Within r2SCAN+rVV10 shifted to the HSE06 gap, PuHfBr6 in C2/m is found to have a long-wavelength refractive index of 3.79.
Within r2SCAN+U shifted to the HSE06 gap, Na3Co2PdO6 in C2 is found to have a long-wavelength refractive index of 2.31, an optical dielectric constant of 5.38, a n at 589 nm of 2.54, a long-wavelength Δn of 0.331, a birefringence (λ = 589 nm) of 0.476 and an optical absorption edge at 1 μm⁻¹ (direct transitions only) of 2.55 eV.
Within r2SCAN shifted to the HSE06 gap, Fr3FeH6 in Fm-3m is found to have a long-wavelength refractive index of 1.84, an optical dielectric constant of 3.40, a n at 589 nm of 1.88, an Abbe coefficient of 29, an optical absorption edge at 1 μm⁻¹ (direct transitions only) of 3.45 eV and a calculated optical absorption onset relative to Eg of 0.65 eV.
Ba3CeNp2O9 in P-3m1 was studied in r2SCAN shifted to the HSE06 gap, where its long-wavelength refractive index equals 2.10, its optical dielectric constant equals 4.40, its n at 589 nm equals 2.25, its long-wavelength Δn equals 0.020, its birefringence (λ = 589 nm) equals 0.051 and its optical absorption edge at 1 μm⁻¹ (direct transitions only) equals 2.57 eV.
Within r2SCAN shifted to the HSE06 gap, Li2IrO3 in P-1 is found to have a long-wavelength refractive index of 2.61, an optical dielectric constant of 6.98, a n at 589 nm of 3.52, a long-wavelength Δn of 0.963, a birefringence (λ = 589 nm) of 3.035 and an optical absorption edge at 1 μm⁻¹ (direct transitions only) of 1.63 eV.
K3Ir2O6 in R-3 was studied in r2SCAN shifted to the HSE06 gap, where its long-wavelength refractive index equals 3.24 and its n at 589 nm equals 1.80.
Within r2SCAN shifted to the HSE06 gap, Fr2CuF8 in I4/mmm is found to have a long-wavelength refractive index of 1.72, an optical dielectric constant of 2.98, a n at 589 nm of 1.81, a long-wavelength Δn of 0.198, a birefringence (λ = 589 nm) of 0.295 and an optical absorption edge at 1 μm⁻¹ (direct transitions only) of 3.04 eV.
TiGeSe3 in P-1 was studied in r2SCAN+rVV10 shifted to the HSE06 gap, where its long-wavelength refractive index equals 3.40, its optical dielectric constant equals 11.8, its n at 589 nm equals 2.70, its long-wavelength Δn equals 1.152, its birefringence (λ = 589 nm) equals 0.753 and its optical absorption edge at 1 μm⁻¹ (direct transitions only) equals 1.46 eV.
Y3AlTiS7 in P63 was studied in r2SCAN shifted to the HSE06 gap, where its long-wavelength refractive index equals 3.04, its optical dielectric constant equals 9.62, its n at 589 nm equals 2.45, its long-wavelength Δn equals 1.355, its birefringence (λ = 589 nm) equals 1.227 and its optical absorption edge at 1 μm⁻¹ (direct transitions only) equals 1.13 eV.
Within r2SCAN+U shifted to the HSE06 gap, NaCo2F6 in C2/m is found to have a long-wavelength refractive index of 2.46.
Within r2SCAN+rVV10 shifted to the HSE06 gap, beta-iron selenide in P4/nmm is found to have a long-wavelength refractive index of 2.85, an optical dielectric constant of 8.25, a n at 589 nm of 3.39, a long-wavelength Δn of 0.742, a birefringence (λ = 589 nm) of 1.481 and an optical absorption edge at 1 μm⁻¹ (direct transitions only) of 2.08 eV.
MnBr2Cl2 in C2/c was studied in r2SCAN+U+rVV10 shifted to the HSE06 gap, where its long-wavelength refractive index equals 4.00 and its n at 589 nm equals 1.58.